Calculated properties

| formula | case | method | Wiberg bond order between Sn and the ligand's phenolic O | lowest Sn–OH Wiberg bond index | Sn–OH Wiberg bond order (highest value) | Sn–O(water) Wiberg bond order |
|---|---|---|---|---|---|---|
| aqueous [Sn(C6H4O2)(OH)3(H2O)]⁻ | octahedral, singlet, ligand bound by 2 phenolic O; ligand, in any protonation state: catecholate | ωB97M-V/SMD//B3LYP-D4 with no outer waters | 0.47 | 0.57 | 0.59 | 0.21 |